Computed values

| crystal | space group | theory | root mean square Fermi velocity [10⁵ m/s] | unscreened plasma frequency along a [eV] | ωp,b [eV] | c-axis plasma frequency [eV] |
|---|---|---|---|---|---|---|
| VReBe4 | F-43m | r²SCAN | 3.66 | 1.92 | 1.92 | 1.92 |
| Be1 Ta2 | I4/mcm | r²SCAN | 4.17 | 3.83 | 3.83 | 4.82 |
| Mo1 Tc1 | Pm-3m | r²SCAN | 6.47 | 8.79 | 8.79 | 8.79 |
| Ge1 S1 Y2 | R-3m | r²SCAN | 5.59 | 2.54 | 2.54 | 2.11 |
| MgAg5Al2 | Immm | r²SCAN | 9.53 | 7.19 | 6.31 | 5.90 |
| Al1 O1 Y3 | Pm-3m | r²SCAN | 4.68 | 3.97 | 3.97 | 3.97 |
| Al4 C4 Zr1 | P-3m1 | r²SCAN | 1.82 | 0.84 | 0.84 | 0.40 |
| In1 Ni2 Zr2 | P4/mbm | r²SCAN | 3.71 | 2.37 | 2.37 | 4.98 |
| Mg1 N1 Sc2 | P6_3/mmc | r²SCAN | 3.17 | 3.18 | 3.18 | 0.53 |
| Ba1 S3 Ta1 | P6_3/mmc | r²SCAN | 4.88 | 1.40 | 1.40 | 3.81 |
| Pd4Si | I4/m | r²SCAN | 6.06 | 5.76 | 5.76 | 5.26 |
| Ag1 Ca2 Pt1 | P2_1/m | r²SCAN | 6.24 | 3.52 | 4.40 | 4.00 |